First-principles data

| compound | space group | system | functional | remark | result |
|---|---|---|---|---|---|
| RuAl | Pm-3m | randomly placed P atoms on Al sites, 2.8 per 100 lattice sites, or 6% of the Al sites | GGA-PBEsol | - | density 8.12 g/cm³; volume change from the perfect crystal with as many sites (uncertain by 0.5 points or more) -0.5 % |
| β-silicon nitride | - | Rh-for-Si substitution, charge -2, spin 3/2, about Cs symmetry, nucleus: N with 3 Si at 1.74 to 1.76 Å, 2.95 Å from the atom with the most spin | r²SCAN on HSE06 geometries | in a test radical the isotropic part was over 25% off the all-electron value | isotropic ¹⁴N hyperfine coupling a 4.08 MHz; axial ¹⁴N hyperfine coupling b (A∥ = a + 2b) 0.82 MHz |
| amorphous SiO2 with 4.1 OH per nm² | - | etch step (*O)3Si(OH) + HF(g) + H2O(g) → (*O)2SiF(OH) + *OH + H2O(g) (HF breaking the Si-O back bond, with H2O as the proton's relay), at a site where one Si atom starts bonded to O at 1.60, O at 1.63, O at 1.64, O at 1.64 Å, 1.45 nm² cell | rev-vdW-DF2//r²SCAN+rVV10 | not checked against measurements; one patch of a glass that a learned potential made; one site of one small amorphous model; the surface is metastable, as it has a lower form | co-adsorption energy of both molecules before reaction (negative if bound) -1.34 eV; reaction energy (from the separated reactants to the separated products) 0.13 eV; reaction energy (from the separated reactants to the separated products, at the best site found) -1.55 eV; reaction energy (from the separated reactants to the adsorbed products, before desorption) -0.57 eV |
| zinc-blende GeSi | - | Cr-for-Ge substitution, ordered model, charge -1, 3 unpaired electrons | HSE | rough, as its electronic state depends on the k-points; rough, as an atom is too loosely held to be harmonic | stretching force constant between Cr and Si (the 3 nearest Si) 7.0 eV/Å²; stretching force constant between Cr and Si (the 4th nearest Si) 8.0 eV/Å² |